formula	functional	Si-P distance (new bond in the first product) [Å]	Si-P Mayer bond order (new bond in the first product)	Hirshfeld charge on the Si in the first product [e]	H-Cl distance (new bond in the second product) [Å]	H-Cl Mayer bond order (new bond in the second product)
homogeneous gas-phase protolytic reaction between SiCl(CH3)3 and PH3 producing CH3Si(CH3)2PH2 and HCl	ωB97X-D3(BJ)	2.25	1.04	0.33	1.28	0.99